Computed values

Calculations on a Si dangling bond (backed by two Si and one Ge, a model of the Pb1 centre) near the interface of SiO₂ on fully strained Si₀.₇₅Ge₀.₂₅(001) (a_∥ = a_Si) (1.0 Å into the Si0.75Ge0.25 from interface 1, total charge 0, reaction: Si-F → bare Si + F in a nearby bond) with HSE06 + transition-state theory with a kT/h prefactor (remark: one path at one site in one model; the bonds that change differ from those named; not checked against measurements) yield a log10 of the forward rate per second at 125 °C of -15.6, a log10 of the forward rate per second at 400 °C of -3.7, a log10 of the reverse rate per second at 125 °C of 8.1 and a log10 of the reverse rate per second at 400 °C of 10.3.
With HSE06 + transition-state theory with a kT/h prefactor, we obtain for an unsaturated bond on a Ga atom bonded to three N atoms, close to the interface of SiO₂ on the polar faces of Al₀.₂₅Ga₀.₇₅N (0.6 Å into the Al0.25Ga0.75N from interface 1, the metal face, (0001), of Al0.25Ga0.75N against SiO2, total charge 0, reaction: among the atoms of Ga-Cl + H2O, a step that breaks Al-Cl and forms Al-O) (remark: one path at one site in one model; a more direct path may be much lower; the reactants have a lower arrangement; not checked against measurements) a log10 of the forward rate per second at 125 °C of 8.9 and a log10 of the forward rate per second at 400 °C of 10.8.